Calculated properties

| Compound | Symmetry | Case | Theory | Result | experiment |
|---|---|---|---|---|---|
| Ag$_6$TlSe | Cmcm, No. 63 | - | r²SCAN+rVV10 | density 9.75 g/cm³; cohesive energy 3.10 eV/atom; states at Fermi level 0.207 per eV per atom | - |
| In$_6$IrO$_{12}$ | R$\bar{3}$, No. 148 | - | r2SCAN | density 7.66 g/cm³; energy above competing phases 22 meV/atom; cohesive energy 4.52 eV/atom | - |
| CdAu2SnS4 | Pmma | - | r2SCAN | density 6.53 g/cm³; energy above competing phases 35 meV/atom; cohesive energy 3.27 eV/atom | - |
| tetragonal PbO | - | - | optB86b-vdW | density 9.11 g/cm³; energy above competing phases -191 meV/atom | density 9.13 g/cm³ (α) |
| theta-CuGa$_2$ | - | - | r2SCAN | density 7.40 g/cm³; cohesive energy 3.27 eV/atom; states at Fermi level 0.234 per eV per atom | - |
| Ba$_4$Y$_3$AgAl$_4$O$_{15}$ | P3m1, No. 156 | - | r2SCAN | density 5.62 g/cm³; energy above competing phases 38 meV/atom; cohesive energy 6.18 eV/atom | - |
| LiCuO$_2$ | P2$_1$/c, No. 14 | - | r²SCAN+U+rVV10 | density 4.85 g/cm³; energy above competing phases -40 meV/atom | - |
| Ge$_4$Si$_5$O$_{18}$ | C2, No. 5 | - | r2SCAN | density 3.40 g/cm³; energy above competing phases 37 meV/atom; cohesive energy 5.78 eV/atom | - |
| CsCl-type YAg | - | no spin | r2SCAN | density 6.86 g/cm³; cohesive energy 3.82 eV/atom; states at Fermi level 0.561 per eV per atom | - |
| 3R-MoS2 | R3m | - | r²SCAN+rVV10 | density 4.91 g/cm³; energy above competing phases -258 meV/atom; cohesive energy 5.04 eV/atom | density 5.0098 g/cm³ (3R, single crystal); MoS2 (molybdenite-2H, P63/mmc): cohesive energy 1488.1 kJ/mol (298 K, enthalpy of atomisation from thermochemical data) |
| Zr3Al3C5 | P63/mmc | - | r2SCAN | density 5.14 g/cm³; energy above competing phases -3 meV/atom; cohesive energy 6.68 eV/atom; states at Fermi level 0.08 per eV per atom | density 5.02 g/cm³ (ceramic) |
| CuMgVO$_4$(OH) | P2$_1$2$_1$2$_1$, No. 19 | - | r2SCAN | density 3.90 g/cm³; energy above competing phases 40 meV/atom; cohesive energy 4.99 eV/atom | - |
| ReIr | P-6m2 | - | r2SCAN | density 21.92 g/cm³; energy above competing phases 107 meV/atom; cohesive energy 7.54 eV/atom; states at Fermi level 0.64 per eV per atom | - |
| Fe$_5$CoB$_2$ | Pmmm, No. 47 | - | r2SCAN | density 7.52 g/cm³; energy above competing phases 28 meV/atom; cohesive energy 5.26 eV/atom; states at Fermi level 0.30 per eV per atom | - |
| KBa3AgHgBi2 | Pmm2 | - | r²SCAN+rVV10 | density 6.72 g/cm³; energy above competing phases 74 meV/atom; cohesive energy 2.83 eV/atom | - |
| Ga$_3$Mo$_4$Se$_{10}$S | P321, No. 150 | no spin | r²SCAN+rVV10 | density 5.82 g/cm³; cohesive energy 4.25 eV/atom | - |
| Sm$_2$O$_3$ | C2/m, No. 12 | - | r2SCAN | density 7.74 g/cm³; energy above competing phases 14 meV/atom | density 7.68 g/cm³ (monoclinic) |
| TiNbB$_4$ | Immm, No. 71 | - | r2SCAN | density 5.73 g/cm³; energy above competing phases -3 meV/atom; cohesive energy 6.91 eV/atom; states at Fermi level 0.24 per eV per atom | - |
| Y$_3$Ta$_3$OsIr$_4$PtSb$_6$ | Pmm2, No. 25 | - | r2SCAN | density 11.54 g/cm³; energy above competing phases 24 meV/atom; cohesive energy 6.06 eV/atom | - |
| B-type Dy$_2$O$_3$ | - | - | r²SCAN+rVV10 | density 9.15 g/cm³; energy above competing phases 13 meV/atom | Dy2O3 (Ia-3): density 8.1 g/cm³ (X-ray density) |
| CrVWO6 | P42nm | - | r²SCAN+U | density 6.71 g/cm³; energy above competing phases -2 meV/atom | - |
| MgRuAlB6 | Pbam | - | r²SCAN+rVV10 | density 4.45 g/cm³; energy above competing phases 39 meV/atom; cohesive energy 5.81 eV/atom; states at Fermi level 0.04 per eV per atom | - |
| Cu$_4$NiRh$_2$SnO$_8$ | P2/m, No. 10 | - | r²SCAN+U | density 6.66 g/cm³; energy above competing phases 9 meV/atom | - |
| NiTi$_2$O$_5$ | C2/c, No. 15 | - | r²SCAN+U | density 4.65 g/cm³; energy above competing phases 18 meV/atom | - |
| ScC | I-42d | - | r2SCAN | density 3.72 g/cm³; energy above competing phases 120 meV/atom; cohesive energy 6.30 eV/atom; states at Fermi level 0.21 per eV per atom | ScC (Fm-3m): density 3.59 g/cm³ |
| Y$_4$Co$_3$Ga$_{16}$ | P4/mmm, No. 123 | - | r2SCAN | density 6.95 g/cm³; energy above competing phases -10 meV/atom; cohesive energy 3.82 eV/atom; states at Fermi level 0.16 per eV per atom | - |
| AgCuHgGaS$_4$ | I$\bar{4}$, No. 82 | - | r2SCAN | density 5.55 g/cm³; energy above competing phases 47 meV/atom; cohesive energy 3.14 eV/atom; states at Fermi level 0.67 per eV per atom | - |
| La$_3$MgS$_4$ | R$\bar{3}$m, No. 166 | - | r2SCAN | density 5.00 g/cm³; energy above competing phases 81 meV/atom; cohesive energy 5.32 eV/atom; states at Fermi level 0.46 per eV per atom | - |
| Ga$_2$GeO$_5$ | Pbcm, No. 57 | - | r2SCAN | density 4.90 g/cm³; energy above competing phases 31 meV/atom; cohesive energy 4.93 eV/atom | Ga2GeO5 (Pnnm): density 4.98 g/cm³ |
| K2PrSbS4 | P21 | - | r²SCAN+rVV10 | density 3.55 g/cm³ | - |
| Sr$_6$V$_5$ReO$_{18}$ | P4/mmm, No. 123 | - | r2SCAN | density 6.02 g/cm³; energy above competing phases 58 meV/atom; cohesive energy 6.01 eV/atom; states at Fermi level 0.22 per eV per atom | - |
| Ir$_2$Sb$_3$ | P6$_3$/mmc, No. 194 | - | PBEsol | density 11.87 g/cm³; energy above competing phases 198 meV/atom; states at Fermi level 0.44 per eV per atom | - |